Calculated properties

As measured, TiO2 (anatase, I41/amd) has a smallest direct gap of 3.5 eV.
Q: What does HSE give for titanium dioxide-II (Pbcn, No. 60)?
A: The calculated least direct gap is 4.27 eV.